{"formula": "amorphous In-Ga-Zn oxide (In:Ga:Zn = 10:1:1)", "case": "O atom (neighbours Zn at 1.96 Å (which has 5 O), In at 2.11 Å (6 O), In at 2.13 Å (3 O); 3.06 Å from the defect) at an O vacancy with one H 3.6 Å away (charge -1; as H on metal; the missing O was bonded to 3 In and 1 Zn; the metals nearest to the vacant site are In at 1.7 Å, In at 2.0 Å, In at 2.3 Å, In at 3.5 Å and In at 3.9 Å)", "xc": "r²SCAN", "remark": "not checked against measurements; a learned potential made the glass; it may ionize in a larger cell; metals trap two of the electrons, and in HSE06 such forms are almost never as stable as charge +1; without the cell's charged background, about 0.2 eV higher per unit of positive charge; with the core hole its sign may differ", "initial-state O 1s core-level shift (CLS) from the mean O binding energy in the defect-free film [eV]": -0.08, "initial-state O 1s core-level binding energy shift relative to the same atom in the defect-free structure [eV]": -0.25}
{"formula": "amorphous mixed oxide of indium, gallium and zinc in the atomic proportions 5:1:6", "case": "O atom (bonded to 2 In and 2 Zn; 2.88 Å from the defect) at an O vacancy with one H 2.6 Å away (charge -1; as H on metal; the missing O was bonded to 2 In and 2 Zn; the metals nearest to the vacant site are In at 1.6 Å, In at 1.9 Å, Zn at 2.6 Å, Zn at 2.7 Å and Zn at 2.9 Å)", "xc": "r²SCAN", "remark": "not checked against measurements; a learned potential made the glass; it may ionize in a larger cell; metals trap two of the electrons, and in HSE06 such forms are almost never as stable as charge +1; without the cell's charged background, about 0.2 eV higher per unit of positive charge; with the core hole its sign may differ", "initial-state O 1s core-level shift (CLS) from the mean O binding energy in the defect-free film [eV]": 0.31, "initial-state O 1s core-level binding energy shift relative to the same atom in the defect-free structure [eV]": -0.10}
{"formula": "amorphous mixed oxide of indium, gallium and zinc in the atomic proportions 1:4:1", "case": "O atom (bonded to 2 In and 1 Zn; to 2 In, 1 Ga and 1 Zn without the defect; 2.87 Å from the defect) at an O vacancy (charge +2; the missing O was bonded to 2 Ga and 2 Zn; nearest metals Ga at 2.0 Å, Zn at 2.4 Å, Ga at 2.8 Å, Zn at 2.9 Å and Zn at 3.3 Å)", "xc": "r²SCAN", "remark": "not checked against measurements; a learned potential made the glass; without the cell's charged background, about 0.2 eV higher per unit of positive charge; with the core hole its sign may differ", "initial-state O 1s core-level shift (CLS) from the mean O binding energy in the defect-free film [eV]": -0.70, "initial-state O 1s core-level binding energy shift relative to the same atom in the defect-free structure [eV]": -0.19}
{"formula": "amorphous In-Ga-Zn oxide (In:Ga:Zn = 1:2:1)", "case": "O atom (bonded to 4 In; 2.87 Å from the defect) at an O vacancy (charge 0; the missing O was bonded to 2 In, 1 Ga and 1 Zn; nearest metals Zn at 1.7 Å, In at 2.1 Å, In at 2.1 Å, Ga at 2.5 Å and In at 3.3 Å)", "xc": "r²SCAN", "remark": "not checked against measurements; a learned potential made the glass; with the core hole its sign may differ", "initial-state O 1s core-level shift (CLS) from the mean O binding energy in the defect-free film [eV]": 0.11, "initial-state O 1s core-level binding energy shift relative to the same atom in the defect-free structure [eV]": 0.10}
{"formula": "amorphous Ga-Zn oxide (Ga:Zn = 5:1)", "case": "O atom (bonded to 3 Ga; 3.53 Å from the defect) at interstitial H (charge -1; as a hydroxyl; nearest metals Ga at 2.4 Å, Ga at 2.6 Å, Zn at 2.7 Å, Ga at 3.0 Å and Ga at 3.2 Å)", "xc": "r²SCAN", "remark": "not checked against measurements; a learned potential made the glass; metals trap two of the electrons; includes a lasting rearrangement of the glass; without the cell's charged background, about 0.2 eV higher per unit of positive charge; with the core hole its sign may differ", "initial-state O 1s core-level shift (CLS) from the mean O binding energy in the defect-free film [eV]": -0.32, "initial-state O 1s core-level binding energy shift relative to the same atom in the defect-free structure [eV]": -0.51}
{"formula": "Ga2O3 in the amorphous state", "case": "O atom (bonded to 3 Ga; to 4 Ga without the defect; 3.97 Å from the defect) at interstitial H (charge +1; as a hydroxyl; nearest metals Ga at 2.4 Å, Ga at 2.5 Å, Ga at 2.7 Å, Ga at 3.0 Å and Ga at 3.5 Å)", "xc": "r²SCAN", "remark": "not checked against measurements; a learned potential made the glass; includes a lasting rearrangement of the glass; without the cell's charged background, about 0.2 eV higher per unit of positive charge; with the core hole its sign may differ", "initial-state O 1s core-level shift (CLS) from the mean O binding energy in the defect-free film [eV]": 0.43, "initial-state O 1s core-level binding energy shift relative to the same atom in the defect-free structure [eV]": 0.32}
{"formula": "amorphous mixed oxide of indium, gallium and zinc in the atomic proportions 2:1:3", "case": "O atom (bonded to 1 In and 3 Zn; 3.56 Å from the defect) at an O vacancy (charge 0; the missing O was bonded to 1 In, 1 Ga and 2 Zn; nearest metals Zn at 1.6 Å, Zn at 1.6 Å, In at 2.0 Å, Ga at 2.3 Å and Zn at 3.3 Å)", "xc": "r²SCAN", "remark": "not checked against measurements; a learned potential made the glass; with the core hole its sign may differ", "initial-state O 1s core-level shift (CLS) from the mean O binding energy in the defect-free film [eV]": -0.05, "initial-state O 1s core-level binding energy shift relative to the same atom in the defect-free structure [eV]": 0.08}
{"formula": "amorphous mixed oxide of indium, gallium and zinc in the atomic proportions 2:3:1", "case": "O atom (neighbours Ga at 1.83 Å (which has 4 O), Ga at 1.85 Å (4 O), In at 2.27 Å (6 O); H at 2.21 Å; 2.22 Å from the defect) at interstitial H (charge -1; as H on metal; nearest metals Ga at 1.5 Å, Ga at 2.5 Å, Ga at 2.7 Å, In at 2.9 Å and In at 3.2 Å)", "xc": "r²SCAN", "remark": "not checked against measurements; a learned potential made the glass; usually not the lowest form at this charge; without the cell's charged background, about 0.2 eV higher per unit of positive charge; with the core hole its sign may differ", "initial-state O 1s core-level shift (CLS) from the mean O binding energy in the defect-free film [eV]": -0.13, "initial-state O 1s core-level binding energy shift relative to the same atom in the defect-free structure [eV]": -0.33}